1. tetragonal In₄NP₂As (#115), Pmm2 configuration, 57% heteroatomic pairs: PET-OMat-S (machine-learned potential) (remark: doubtful: a label or description may not fit the structure that was computed) energy relative to the Pmm2 order with 29% unlike pairs -1.657 meV/atom